DFT results

InGaBi2S2 (space group Cm), +3.38% shear strain between [001] and [010] | HSE06+D3(BJ) (remark: without LO-TO splitting) | top zone-centre optical mode: 297 cm-1
CrGa2O4 (space group P-3m1) | rVV10 (remark: without LO-TO splitting) | top zone-centre optical mode: 542 cm-1